DFT results

Compound  Symmetry  System  Method  Result
trigonal ordered Ge0.25Si0.75  P3m1, No. 156  uniaxial ε_[0001] = -1.5%, ε_⊥ = 0  DFT-PBEsol  strain energy 2.991 meV per atom; tension-positive uniaxial stress -3.125 GPa
trigonal AlBP2  P3m1, No. 156  uniaxial ε_[1-100] = +3%, ε_⊥ = 0  DFT (r2SCAN)  strain energy 8.750 meV per atom; tension-positive uniaxial stress 5.742 GPa
Cu  Fm-3m  +0.8% biaxial strain in the (001) plane  EAM (force field)  strain energy 0.449 meV per atom; mean in-plane stress σ_∥ (positive = tensile) 0.749 GPa
zinc blende InP  -  +1.2% axial strain in the [111] direction  SevenNet-l3i5+D3(BJ) (machine-learned potential)  strain energy 1.209 meV per atom; tension-positive uniaxial stress 1.261 GPa
CuAu-ordered GaAlN2  P-4m2  +2.4% biaxial strain in the (001) plane  DFT (LDA)  strain energy 9.671 meV per atom; mean in-plane stress σ_∥ (positive = tensile) 6.056 GPa
O3-NaRhO2  -  +3% biaxial strain in (11-20), no Poisson relaxation  DFT-PBE  strain energy 16.12 meV per atom; mean in-plane stress σ_∥ (positive = tensile) 7.169 GPa
trigonal In2AlN3  P-3m1, No. 164  under +3% shear between [0001] and [11-20]  DFT-PBEsol  strain energy 3.455 meV per atom; shear stress component 3.326 GPa
NaCl-type CaS  -  +1.5% biaxial strain in (001), no Poisson relaxation  PET-OMAD-S+D3(BJ) (machine-learned potential)  strain energy 4.730 meV per atom; mean in-plane stress σ_∥ (positive = tensile) 2.280 GPa
Mg2Si  Fm-3m  -1.2% uniaxial strain along [111]  DFT (r2SCAN)  strain energy 1.157 meV per atom; tension-positive uniaxial stress -1.476 GPa
GaAlP2  P3m1  -1% biaxial strain in the (0001) plane  PET-OMat-S+D3(BJ) (machine-learned potential)  strain energy 2.469 meV per atom; mean in-plane stress σ_∥ (positive = tensile) -2.013 GPa
tetragonal GaBAs2  P-4m2, No. 115  -1% (001) biaxial strain  DFT-PBE  strain energy 2.016 meV per atom; mean in-plane stress σ_∥ (positive = tensile) -1.764 GPa
K3AuO  Pm-3m  -1% biaxial strain in the (001) plane  MACE-MPA-0+D3(BJ) (machine-learned potential)  strain energy 0.986 meV per atom; mean in-plane stress σ_∥ (positive = tensile) -0.587 GPa